Simulation summary

1. orthorhombic-I HfO2 [Pbca], +3% shear strain between [001] and [010]: AK13 harmonic mean of the directional hole effective masses 2.515 m_e
2. Pb2SnTi3O9 [P4/mmm]: r²SCAN+rVV10 harmonic mean of the directional hole effective masses 0.468 m_e
3. C13H6F3I2N [P212121]: r²SCAN+D3(BJ) (remark: doubtful) harmonic mean of the directional hole effective masses 1.992 m_e
4. BaNa2GeSSe3 [P1]: LAK harmonic mean of the directional hole effective masses 1.111 m_e
5. Ba2UAu2S5 [C2/m]: optB88-vdW+U+SOC harmonic mean of the directional hole effective masses 0.645 m_e, maximum local spin moment 1.694 Bohr magnetons, maximum absolute m_orb over all atomic sites 2.022 Bohr magnetons
6. Zn2Pb4I11Br [Pm]: DFT (LDA) harmonic mean of the directional hole effective masses 1.427 m_e
7. C8H12O4 [P-1], pressurized to 6 GPa: DFT (LDA) harmonic mean of the directional hole effective masses 1.978 m_e
8. Ga8P7As [Fmm2]: mBJ harmonic mean of the directional hole effective masses 0.279 m_e
9. KLiZn3O4 [Cm], +0.5% biaxial strain in the (001) plane: DFT (LDA) harmonic mean of the directional hole effective masses 1.060 m_e
10. MgHgZn3S5 [Imm2], with the lattice vectors of MgHgZn3Se5: DFT-PBEsol harmonic mean of the directional hole effective masses 0.371 m_e
11. Cd2ZnSe2Te [P3m1]: DFT (LDA) harmonic mean of the directional hole effective masses 0.136 m_e
12. SrTa2Sb2O11 [Cm]: DFT-r2SCAN (remark: doubtful) harmonic mean of the directional hole effective masses 7.584 m_e
13. C14H12Cl6Si2 [P-1]: HSE06+D3 (remark: doubtful) harmonic mean of the directional hole effective masses 4.690 m_e
14. Mg4SSe3 [Amm2], (001) biaxial strain, ε_∥ = +3.6%, ε_⊥ = 0: GLLB-SC harmonic mean of the directional hole effective masses 0.789 m_e
15. Sn7S5SeTe [R3m]: DFT-r2SCAN (remark: doubtful: the gap is so narrow that the bands may be inverted) harmonic mean of the directional hole effective masses 0.224 m_e
16. Ba3V2O8 [R-3m]: TASK harmonic mean of the directional hole effective masses 2.485 m_e
17. Ca2Al3GaSe8 [Pm]: vdW-DF-C09 harmonic mean of the directional hole effective masses 0.606 m_e
18. Ta2MoO8 [Cmm2]: PBEsol+U harmonic mean of the directional hole effective masses 2.293 m_e
19. SrMnWO6 [P312]: BEEF-vdW harmonic mean of the directional hole effective masses 1.957 m_e, maximum local spin moment 2.781 Bohr magnetons
20. Ba4AgAuO6 [Cmcm], pressurized to 5 GPa: DFT-PBEsol harmonic mean of the directional hole effective masses 0.689 m_e
21. C10H12P2O4 [P-1], pressurized to 1 GPa: rVV10 harmonic mean of the directional hole effective masses 1.923 m_e
22. Al3SbO7 [R3m], on the lattice of Al3PO7: PBEsol+D3(BJ) harmonic mean of the directional hole effective masses 1.891 m_e
23. SnPt2S3Se3 [P3m1], -2.4% biaxial strain in the (0001) plane: r²SCAN+D3(BJ)-ATM harmonic mean of the directional hole effective masses 0.596 m_e, E(ε) − E(0) 14.97 meV/atom, avg. in-plane stress (+ = tension) -4.679 GPa
24. Be2HgZn2Se5 [R3m]: DFT-r2SCAN harmonic mean of the directional hole effective masses 0.465 m_e
25. MgCd2Zn2O5 [C2221]: DFT-PBEsol (remark: doubtful) harmonic mean of the directional hole effective masses 1.639 m_e
26. BaCaBiBr [R-3m], -3% uniaxial strain along [1-100]: LDA (VWN) harmonic mean of the directional hole effective masses 1.164 m_e
27. ZrPtS4 [P2/m], +1% strain applied along the [001] axis: TASK (remark: doubtful) harmonic mean of the directional hole effective masses 0.964 m_e
28. PbBPO5 [P3221]: DFT (LDA) harmonic mean of the directional hole effective masses 1.754 m_e
29. CsPdO6I [P312]: TASK (remark: doubtful) harmonic mean of the directional hole effective masses 4.226 m_e
30. Sn2SeO5 [P-421c]: DFT-r2SCAN harmonic mean of the directional hole effective masses 1.817 m_e
31. Cd3Be2STe4 [Cm]: DFT-HSE06 (remark: doubtful) harmonic mean of the directional hole effective masses 0.323 m_e
32. TiSiO4 [F-43m]: DFT (LDA) (remark: doubtful) harmonic mean of the directional hole effective masses 1.602 m_e